DFT results

Crystal & Space group & Theory & Lowest zone-center optical phonon frequency (negative if imaginary) [1/cm] \\
\hline
Mg-Zn compound MgZn & No. 187 & LDA & 143.7 \\